Calculated properties

PtRh2Sn2 in Cmc21
functional: r²SCAN
lightness (L*): 76
CIELAB a*: 2
CIELAB yellow-blue coordinate b*: 3
colour coordinate C* (CIELAB): 4

Cu6Pd6Sr in Immm
functional: r²SCAN
lightness (L*): 79
CIELAB a*: 2
CIELAB yellow-blue coordinate b*: 4
colour coordinate C* (CIELAB): 5

CuMg4Y in Pmma
functional: r²SCAN
lightness (L*): 88
CIELAB a*: -1
CIELAB yellow-blue coordinate b*: 4
colour coordinate C* (CIELAB): 4

Al4PdSr in Pmma
functional: r²SCAN
lightness (L*): 82
CIELAB a*: 1
CIELAB yellow-blue coordinate b*: -3
colour coordinate C* (CIELAB): 3

Ag3As (silver arsenide) in Pm-3m
functional: r²SCAN
lightness (L*): 80
CIELAB a*: -4
CIELAB yellow-blue coordinate b*: 14
colour coordinate C* (CIELAB): 15

PtRhRu2 in P4mm
functional: r²SCAN
lightness (L*): 91
CIELAB a*: 0.00
CIELAB yellow-blue coordinate b*: 2
colour coordinate C* (CIELAB): 2

Ba2Pd4Sn3Zn in P-4m2
functional: r²SCAN
lightness (L*): 82
CIELAB a*: -2
CIELAB yellow-blue coordinate b*: 20
colour coordinate C* (CIELAB): 20

ScRu4Ga3 in Pmmm
functional: r²SCAN
lightness (L*): 68
CIELAB a*: 0.00
CIELAB yellow-blue coordinate b*: -6
colour coordinate C* (CIELAB): 6

AlAu4Ba2Sn3 in P-4m2
functional: r²SCAN
lightness (L*): 79
CIELAB a*: -2
CIELAB yellow-blue coordinate b*: 5
colour coordinate C* (CIELAB): 6

La3Mg7Ag2 in R-3m
functional: r²SCAN
lightness (L*): 85
CIELAB a*: -1
CIELAB yellow-blue coordinate b*: 7
colour coordinate C* (CIELAB): 8

SrLa2Ag2 in P4/mbm
functional: r²SCAN
lightness (L*): 80
CIELAB a*: 0.00
CIELAB yellow-blue coordinate b*: 11
colour coordinate C* (CIELAB): 11

MoRuV6 in Amm2
functional: r²SCAN
lightness (L*): 82
CIELAB a*: 0.00
CIELAB yellow-blue coordinate b*: 3
colour coordinate C* (CIELAB): 3